Calculated properties

a single Os adatom on Al(111) by transition-state theory on r²SCAN+rVV10 (remark: this method missed its lab check on barriers; it's partly embedded in the top layer; the prefactor is assumed, and may be tenfold off) -> rate per path of hopping in the easiest direction (25 °C) 3.6e+06 s⁻¹, rate per path of hopping in the easiest direction (100 °C) 8.1e+07 s⁻¹, rate per path of hopping in the easiest direction (250 °C) 3e+09 s⁻¹, rate per path of hopping in the easiest direction (400 °C) 2.4e+10 s⁻¹
monoclinic ZrO2 (P21/c), Al on Zr's site next to Si on Zr's site, charge -1, C1 symmetry, atom: the defect's Al, with 6 O as neighbours by r2SCAN -> single-atom (Einstein) wavenumber (stiffest axis, with all other atoms held) 420 cm-1, single-atom (Einstein) wavenumber (middle axis, with all other atoms held) 372 cm-1, single-atom (Einstein) wavenumber (softest axis, with all other atoms held) 342 cm-1
In-Ga-Zn oxide (amorphous, 1:4:1 metal atomic ratio), O atom (bonded to 1 In, 2 Ga and 1 Zn; 2.80 Å from the defect) at an O vacancy holding one H (charge -1; as H on metal; the missing O was bonded to 2 Ga and 1 Zn; nearest metals Ga at 1.3 Å, Ga at 1.7 Å, Zn at 2.1 Å, Ga at 3.0 Å and Ga at 3.5 Å) by LAK on r²SCAN geometries (remark: such values missed their lab check; a learned potential made the glass; metals trap two of the electrons, and in HSE06 such forms are almost never as stable as charge +1) -> quadrupole coupling C_Q of ¹⁷O -4.23 MHz
gaseous SnFCl, name: chlorofluorotin by G0W0@ωB97X-D3(BJ)//ωB97X-D3(BJ) -> binding energy of occupied level 1 (counted from the highest, with levels of like energy grouped) 10.7 eV
fluorine substituting for oxygen in amorphous gallium zinc oxide with Ga:Zn = 5:1, at an O site with original Ga–O bond lengths of 1.87, 1.93 and 1.95 Å by HSE06 (remark: a learned potential made the glass; not checked against measurements; one site in one model; includes a lasting rearrangement of the glass) -> Fermi level, counted upwards from the conduction band minimum, at which the ion takes two electrons and parts into a neutral O vacancy and a distant ion (charge +1) 0.15 eV
SiH3Br on the Si/Ti-terminated C54 TiSi2(131) surface (a < b < c setting) by r²SCAN+rVV10//rev-vdW-DF2 (remark: the same calculation in rev-vdW-DF2 missed its lab check on binding energies; some starts fell apart, so it may be short-lived) -> harmonic free energy of adsorption at 10 Pa (200 °C) -0.49 eV, harmonic free energy of adsorption at 10 Pa (300 °C) -0.24 eV, harmonic free energy of adsorption at 10 Pa (400 °C) 0.00 eV
Ca-doped polar orthorhombic ZrO2 (Pca2₁) with Ca on 6.25% of cation sites and charge-compensating vacancies on 3.12% of O sites, 0% biaxial strain relative to the polar phase's (001) plane, lowest-energy orientation for this phase, one Zr30Ca2O62 SQS cell by r²SCAN+rVV10 (remark: the best-oriented polar phase is strongly distorted) -> mean Bader charge of Ca 1.60 e, mean Bader charge of Zr 2.69 e, mean Bader charge of O -1.35 e
Mo (Im-3m), randomly placed F atoms on Mo sites, 3.0 per 100 lattice sites by LDA on PBEsol geometries (remark: many defects may have changed form on relaxing) -> density of states at the Fermi level 0.60 states/(eV atom)
ZnInGaO4 (zinc indium gallium oxide) (R3m), Sr(Ga) defect, ordered approximant, net defect charge -1 e, 1×10²⁶ defects/m³, e-ph scattering omitted by r²SCAN + T-matrix and Boltzmann transport (remark: this method missed its lab check on dopants that give free carriers; the defect's scattering is probably a little low; the real, disordered material conducts heat much less well) -> mean phonon-defect scattering rate from the force-constant change alone (0.5 THz) 0.027 ns⁻¹, mean phonon-defect scattering rate from the force-constant change alone (1 THz) 0.52 ns⁻¹, mean phonon-defect scattering rate from the force-constant change alone (1.5 THz) 4.3 ns⁻¹, mean phonon-defect scattering rate from the force-constant change alone (2 THz) 110 ns⁻¹, mean phonon-defect scattering rate from the force-constant change alone (3 THz) 73 ns⁻¹, mean phonon-defect scattering rate from the force-constant change alone (4 THz) 76 ns⁻¹
α-cristobalite SiO2(101) surface with 4.9 single silanol groups per nm², C atom (in C3H9O4Si; bonded to 3 H and Si) of the adsorbed product of the step O-SiHMe(OEt)* + O3 → O-SiMe(OEt)(OOOH)* (earlier: SiHMe(OEt)2 binds at O-H and loses OEt as EtOH), 0.61 nm⁻² coverage by HSE06 ΔSCF on r²SCAN+rVV10 geometries (remark: not checked against measurements; the product may have lower forms) -> core-level C 1s binding-energy shift (relative to C bonded to 3 H and Si in gaseous SiHMe(OEt)2) 0.42 eV
atom of copper replacing scandium at the coincidence interface joining the (111) face of Al3Sc to the (0001) face of ruthenium, one solute per 0.87 nm² of interface, lattice-matched at 3:13 surface cells with a 16.1° twist, mismatch strain of 2.7% and 2.7% taken up by Ru by PBEsol (remark: the same calculation in r2SCAN missed its lab check; an idealized interface, with no sites tried inside the Ru; the conductor would break within itself first) -> Rice-Wang change in the work of separation per solute atom (negative if embrittling) (solute on the Al3Sc fracture surface) 0.90 eV
In-Ga-Zn oxide (amorphous, 2:1:3 metal atomic ratio), O atom (bonded to 1 In, 1 Ga and 2 Zn; 2.80 Å from the defect) at an O vacancy holding one H (charge -1; as H on metal; the missing O was bonded to 2 In, 1 Ga and 1 Zn; nearest metals In at 1.8 Å, In at 2.2 Å, Ga at 2.4 Å, Zn at 2.8 Å and Zn at 3.4 Å) by HSE06 on r²SCAN geometries (remark: such values missed their lab check; a learned potential made the glass; it may ionize in a larger cell; metals trap two of the electrons, and in HSE06 such forms are almost never as stable as charge +1; includes a lasting rearrangement of the glass) -> quadrupole coupling C_Q of ¹⁷O 2.89 MHz